Calculated properties

When the neutral Ge vacancy (next to 1 Si and 3 Sn) in ordered Sn0.25Si0.25Ge0.5 in R3m, #160 (28-atom cell) is calculated with DFT-LDA, the density of states within about 0.4 eV of the Fermi energy is 0.229 states/eV per atom.
When Ni substituting for Ag (site 1 of 3) in Ag3Cu3Sn2 in Pm (16.7% Ni) is calculated with DFT-LDA, the density of states within about 0.4 eV of the Fermi energy is 0.280 states/eV per atom.
We ran DFT (PBEsol) on HfNbCN in P-6m2, #187 and found that its density of states within about 0.4 eV of the Fermi energy is 0.178 states/eV per atom.
We ran optB88-vdW on the neutral Se vacancy (site 1 of 4) in NbMoS2Se2 in P3m1, #156 (36-atom cell) and found that its density of states within about 0.4 eV of the Fermi energy is 0.455 states/eV per atom.
We ran DFT (PBEsol) on HfTi2NbN4 (hafnium titanium niobium nitride) in P3m1, #156 and found that its density of states within about 0.4 eV of the Fermi energy is 0.398 states/eV per atom.
When a neutral Nb vacancy (site 2 of 2) in Ta2Nb3N5 in P-6m2 (40-atom cell) is calculated with DFT (PBEsol), the density of states within about 0.4 eV of the Fermi energy is 0.223 states/eV per atom.
When the neutral Mo vacancy (14-fold site) in Nb-W-Mo compound NbWMo2 in Cmm2, #35 (36-atom cell) is calculated with r2SCAN meta-GGA, the density of states within about 0.4 eV of the Fermi energy is 0.604 states/eV per atom.
When a neutral N interstitial in δ-MoN in P6_3mc, #186 (32-atom cell) is calculated with DFT (PBE), the density of states within about 0.4 eV of the Fermi energy is 0.420 states/eV per atom.
We ran DFT (PBEsol) on substitutional Al on the Fe site (site 1 of 2) in Mn-Fe-Ni compound MnFe2Ni5 in Cmmm, #65 (25% Al) and found that its density of states within about 0.4 eV of the Fermi energy is 0.969 states/eV per atom, its electron spin polarization in an energy window around E_F is -17.80 %, its total spin magnetic moment of the cell is 18.24 μ_B and its largest on-site spin moment is 2.796 μ_B.
When BiRuO3 (bismuth ruthenium oxide) in R3c, #161 is calculated with optB88-vdW (remark: doubtful), the density of states within about 0.4 eV of the Fermi energy is 0.632 states/eV per atom.
We ran DFT-LDA on SnMoSe4 (tin molybdenum selenide) in P-6m2, #187 and found that its density of states within about 0.4 eV of the Fermi energy is 0.294 states/eV per atom.
When S substituting for As in ScAlAs2 in R-3m (7.14% S) is calculated with optB86b-vdW, the density of states within about 0.4 eV of the Fermi energy is 0.250 states/eV per atom.
We ran DFT (PBEsol) on ordered Ta0.5Nb0.5As0.5P0.5 in Imm2, #44 and found that its density of states within about 0.4 eV of the Fermi energy is 0.224 states/eV per atom.
We ran BLYP on Zr2MoW3N6 in Cm and found that its density of states within about 0.4 eV of the Fermi energy is 0.292 states/eV per atom.
When Pb substituting for Al in MoAlB MAB phase in Cmcm (1 in 10) is calculated with r2SCAN meta-GGA, the density of states within about 0.4 eV of the Fermi energy is 0.227 states/eV per atom.
We ran r2SCAN meta-GGA on TiMoSi4 in F222 and found that its density of states within about 0.4 eV of the Fermi energy is 0.335 states/eV per atom.
When substitutional Cl on the C site (next to 6 Zr) in ordered Zr0.75Ti0.25C in Pm-3m, #221 (1 in 16) is calculated with r2SCAN meta-GGA, the density of states within about 0.4 eV of the Fermi energy is 0.208 states/eV per atom.
We ran r2SCAN meta-GGA on ordered W0.375Mo0.625N in Pm, #6 and found that its density of states within about 0.4 eV of the Fermi energy is 0.371 states/eV per atom.
We ran DFT (PBEsol) on ordered PtS0.5Se1.5 in P2/m, #10 and found that its density of states within about 0.4 eV of the Fermi energy is 0.232 states/eV per atom.
When a neutral Al-on-Y antisite in YAl2Ge2 (yttrium aluminum germanide) in P-3m1, #164 (30-atom cell) is calculated with AM05, the density of states within about 0.4 eV of the Fermi energy is 0.290 states/eV per atom.
We ran PBE+D3(BJ) on substitutional Si on the N site (next to 4 Ga) in Ga2AlN2As in P3m1, #156 (1 in 8) and found that its density of states within about 0.4 eV of the Fermi energy is 0.113 states/eV per atom.
When substitutional Pd on the Cu site (site 2 of 2) in Ba-Cu compound BaCu in P6_3/mmc, #194 (25% Pd) is calculated with vdW-DF-cx (remark: doubtful: the average over energy may be far from the value at the Fermi level itself, and can even change the other way), the density of states within about 0.4 eV of the Fermi energy is 0.632 states/eV per atom.
When a neutral Si-on-Zn antisite in Co3ZnSi5 in P3m1 (36-atom cell) is calculated with AM05, the density of states within about 0.4 eV of the Fermi energy is 0.471 states/eV per atom.
We ran DFT (PBEsol) on substitutional Zn on the In site (4-fold site) in TlIn3SbBi3 in Amm2, #38 (16.7% Zn) and found that its density of states within about 0.4 eV of the Fermi energy is 0.438 states/eV per atom.
When SnTe2 (tin telluride) in Pa-3, #205 is calculated with DFT (PBEsol) (remark: doubtful), the density of states within about 0.4 eV of the Fermi energy is 0.570 states/eV per atom.
When a neutral interstitial C atom in Mg-Ag compound MgAg in R-3m, #166 (32-atom cell) is calculated with DFT (PBEsol), the density of states within about 0.4 eV of the Fermi energy is 0.303 states/eV per atom.
We ran DFT (PBE) on the neutral Ge vacancy (site 2 of 3) in ordered Si0.5Ge0.375Sn0.125 in P3m1, #156 (32-atom cell) and found that its density of states within about 0.4 eV of the Fermi energy is 0.148 states/eV per atom.
When substitutional Sn on the In site (11-fold site) in Pd-In compound Pd2In3 in P-3m1, #164 (1 in 18) is calculated with DFT (PBE) (remark: doubtful), the density of states within about 0.4 eV of the Fermi energy is 0.336 states/eV per atom.
We ran WC on the neutral Ge vacancy (4-fold site) in SnSi4C3Ge2 in P3m1, #156 (30-atom cell) and found that its density of states within about 0.4 eV of the Fermi energy is 0.158 states/eV per atom.
We ran DFT (PBE) on the neutral O vacancy (site 3 of 5) in HfWO5 (hafnium tungsten oxide) in Pm, #6 (28-atom cell) and found that its density of states within about 0.4 eV of the Fermi energy is 0.175 states/eV per atom.
We ran rev-vdW-DF2 on the neutral Nb vacancy in NbMoSSe3 in P3m1, #156 (24-atom cell) and found that its density of states within about 0.4 eV of the Fermi energy is 0.255 states/eV per atom.
We ran AM05 on a neutral interstitial N atom in Sc4Ir7Si6 (scandium iridium silicide) in Im-3m, #229 (34-atom cell) and found that its density of states within about 0.4 eV of the Fermi energy is 0.398 states/eV per atom.